Calculated properties

cubic yttrium(III) oxide, nitrogen incorporated on the oxygen sublattice, defect charge +4, C1 point symmetry | PBEsol at r2SCAN's lattice | mean distance from N to 2 O neighbours (for the defect's N) 1.367 Å
cleavage of CO2* into CO* and O* on Al/Cu-terminated η2-CuAl(001) (setting with b shortest and a longest) | harmonic transition-state theory on RPBE//rev-vdW-DF2 | log10 of the forward rate constant in s⁻¹ (200 °C) 6.5 | log10 of the forward rate constant in s⁻¹ (300 °C) 7.8 | log10 of the forward rate constant in s⁻¹ (400 °C) 8.6 | log10 of the backward rate constant in s⁻¹ (300 °C, per site at unit coverages) 6.4 | log10 of the reaction probability per collision from the gas (300 °C) -2.3
(101) face of α-cristobalite (SiO2) bearing 4.9 single silanols (≡Si–OH) per square nanometre, reaction O-SiHCl2* + H2O → O-SiCl2(OH)* + H2 (co-reactant's ligand exchange; following O-H* + SiHCl3 → O-SiHCl2* + HCl; the grafted Si is bonded to one O of the surface), 1.63 nm² supercell | transition-state theory on r2SCAN+rVV10 (remark: this method missed its lab check on barriers) | log10 of the rate constant of crossing the barrier in s⁻¹ (from the adsorbed state, 300 °C) 1.3 | log10 of the rate constant of crossing the barrier in s⁻¹ (from the adsorbed state, 400 °C) 2.7
gallium(III) phosphide, osmium incorporated on the gallium sublattice, total magnetic moment 2 μB for q = -1 and 3 μB for q = -2 | HISS (remark: the spin is unsure; such values missed their lab check) | relaxation energy (charge -1, from the geometry of charge -2) 0.17 eV | Huang Rhys factor (charge -1, from the geometry of charge -2) 8.4 | effective phonon energy (charge -1, along the -1/-2 configuration coordinate) 19 meV | relaxation energy (charge -2, from the geometry of charge -1) 0.16 eV | Huang Rhys factor (charge -2, from the geometry of charge -1) 8.0 | effective phonon energy (charge -2, along the -1/-2 configuration coordinate) 18 meV
adsorbed Mn2 cluster on fully H-capped 4H-SiC(0001) (one Si–H bond per top-layer Si), most stable structure found, including reactions with the surface | rev-vdW-DF2 (remark: the same calculation in r2SCAN+rVV10 missed its lab check; it reacts with the surface, and a lower structure may well be missing) | binding energy per atom against isolated adatoms (positive if bound) 0.72 eV | binding energy per atom against free atoms (positive if bound) 1.48 eV
gaseous MoF5(OH), name: pentafluoro(hydroxo)molybdenum | binary-encounter-Bethe (BEB) theory on G0W0 levels//ωB97X-D3(BJ) (remark: not checked against measurements) | electron-impact ionization rate coefficient (Maxwellian electrons, kT = 2 eV) 3.2e-17 m³/s | electron-impact ionization rate coefficient (Maxwellian electrons, kT = 3 eV) 5.5e-16 m³/s | electron-impact ionization rate coefficient (Maxwellian electrons, kT = 5 eV) 6.3e-15 m³/s | electron-impact ionization rate coefficient (Maxwellian electrons, kT = 10 eV) 5e-14 m³/s
MoF6* → MoF5* + F* on Cl-precovered, Si-terminated tetragonal MoSi2(112) (6.5 Cl/nm²), surface cell area 1.24 nm² | harmonic transition-state theory on RPBE//rev-vdW-DF2 (remark: the surface itself rearranges; the layer rearranges into a higher form than its reference, and a lower one may exist; may include a further rebuilding of the surface; any barrier to entering the layer is left out; may be too fast, as any rise to the separated fragments isn't counted) | log10 of the reaction probability per collision from the gas (300 °C, if the layer doesn't block it) -5.8
In on P's site near the interface of pseudomorphic In0.5Ga0.5As on InP(001), 2.1 Å into the InP from interface 1, at a site bonded to 4 In | HISS (remark: one site in one model; one charge is only metastable; the same calculation in HSE06 missed its lab check) | transition level above valence band of In0.5Ga0.5As (+2/+1) -0.08 eV | transition level above valence band of In0.5Ga0.5As (-1/-2) 1.04 eV
amorphous In-Ga-Zn oxide (In:Ga:Zn = 5:1:3), Zn atom (bonded to 4 O; 3.45 Å from the defect) at an O vacancy (charge +2; the missing O was bonded to 2 In and 2 Zn; nearest metals In at 2.1 Å, Zn at 2.2 Å, In at 2.6 Å, Zn at 2.8 Å and In at 3.4 Å) | r²SCAN (remark: not checked against measurements; a learned potential made the glass; without the cell's charged background, about 0.2 eV higher per unit of positive charge; with the core hole its sign may differ) | initial-state Zn 1s binding-energy shift (relative to its element's mean in the defect-free film) -0.05 eV | initial-state Zn 1s binding-energy shift (relative to the same atom without the defect) 0.06 eV
tetragonal Ru2Al3 [#139], tin diffusion by exchange with a vacancy, replacing aluminum, with an aluminum-site vacancy as its partner | RPBE on r2SCAN geometries (remark: the same calculation in r2SCAN missed its lab check; an upper bound) | activation energy of diffusion at a fixed vacancy concentration 1.04 eV
hydroxylated monoclinic HfO2(-111), with 2.3 terminal OH, 2.3 bridging OH and 2.3 H2O per nm², reaction O-H* + BCl3 → O-BCl2* + HCl (first ligand exchange), 1.31 nm² supercell | r2SCAN+rVV10 (remark: includes a rearrangement of the surface; other bonds change too) | zero-point correction to the adsorption energy before reaction 0.03 eV
reaction ZrHCpCl2* → ZrCpCl2* + H* on Al-terminated D023-ZrAl3(110) | harmonic transition-state theory on rev-vdW-DF2 (remark: this method missed its lab check on barriers) | log10 of the forward rate constant in s⁻¹ (200 °C) 9.3 | log10 of the forward rate constant in s⁻¹ (300 °C) 10.0 | log10 of the forward rate constant in s⁻¹ (400 °C) 10.5 | log10 of the backward rate constant in s⁻¹ (300 °C, per site at unit coverages) 10.8
amorphous In-Ga-Zn oxide (In:Ga:Zn = 3:2:1), Ga atom (bonded to 4 O; to 5 O without the defect; 2.39 Å from the defect) at an O vacancy (charge 0; the missing O was bonded to 3 In and 1 Ga; nearest metals In at 1.9 Å, In at 2.1 Å, In at 2.4 Å, Ga at 2.4 Å and Ga at 3.7 Å) | r²SCAN (remark: not checked against measurements; a learned potential made the glass; it may ionize in a larger cell; with the core hole its sign may differ) | initial-state Ga 1s binding-energy shift (relative to its element's mean in the defect-free film) 0.00 eV | initial-state Ga 1s binding-energy shift (relative to the same atom without the defect) 0.02 eV
SiH3SiHSiH3 adsorbed on Ru/Si-terminated CsCl-type RuSi(110) precovered with 14.4 Si per nm², 0.97 nm² cell | RPBE//rev-vdW-DF2 (remark: the same calculation in rev-vdW-DF2 missed its lab check on clean surfaces; the surface itself rearranges; a bond is so stretched that an adsorbate may be little more than its pieces; an adsorbed state may be short-lived; the clean surface was searched harder than the layer) | change in adsorption energy from the clean surface (positive if weaker) 1.83 eV
tetragonal pentatungsten trisilicide [#140], W5Si3 structure, under uniaxial tensile stress along [001] | r²SCAN (remark: past the first instability in r2SCAN) | distance between the W-W neighbours that the load stretches most (at 22.5% tensile strain) 3.024 Å | distance between the W-W neighbours that the load stretches most (at 25% tensile strain) 3.086 Å | distance between the W-W neighbours that the load stretches most (at 27.5% tensile strain) 3.148 Å | distance between the W-W neighbours that the load stretches most (at 30% tensile strain) 3.209 Å | distance between the W-W neighbours that the load stretches most (at 32.5% tensile strain) 3.271 Å | distance between the W-W neighbours that the load stretches most (at 35% tensile strain) 3.333 Å
homogeneous gas-phase reaction of the Hf(N(CH3)2)4 precursor with Si2H6 (silylated product Hf(N(CH3)2)3(SiH3), byproduct SiH3N(CH3)2) | PBE0-D3(BJ)//ωB97X-D3(BJ) (remark: not checked against measurements) | reaction enthalpy at 298 K 35.7 kJ/mol